Computed values

formula	system	method	remark	isotropic ¹¹B hyperfine coupling constant [MHz]	axial part b of the boron-11 hyperfine tensor (where A∥ = a + 2b) [MHz]
c-BN	complex of a missing B atom and an O dopant on a N site, charge 0, spin 1, about C3v symmetry, nucleus: B with 4 N at 1.56 Å, 2.89 Å from the atom with the most spin, mean of 3 alike	HSE06	in a test radical the isotropic part was over 25% off the all-electron value	-1.04	0.38